Formula; Space group; System; Theory; Result
BaMgO2 (01-11) surface; P3_121, No. 152; -; r2SCAN meta-GGA; surface energy 1.1 J/m2
Mg3Sc4O8; R-3m, No. 166; wavelength: 633, thickness: 10; r2SCAN meta-GGA; "contrast of the reflectance between polarisations at 633 nm 14 points; mean absorption of a small sphere in water from 400 to 700 nm 5.2 μm² per μm³; mean absorption of a small sphere in water from 700 to 1350 nm 32.1 μm² per μm³; mean ε2 of the transitions between bands from 800 to 2500 nm 5.5"
MgHfAuB3; P-3m1, No. 164; element: Au; r2SCAN, harmonic; "lowest optical phonon at Γ (negative if imaginary) by r2SCAN 40 cm⁻¹; highest phonon at Γ without the LO shift by r2SCAN 854 cm⁻¹; lowest phonon among the waves that double the cell (negative if imaginary) by r2SCAN 21 cm⁻¹; most imaginary phonon (negative, or 0 if there is none) by r2SCAN -11 cm⁻¹; top of the phonon spectrum by r2SCAN 854 cm⁻¹"
MgBe4S5 (102) surface; P2_1, No. 4; -; r2SCAN+rVV10; surface energy 0.7 J/m2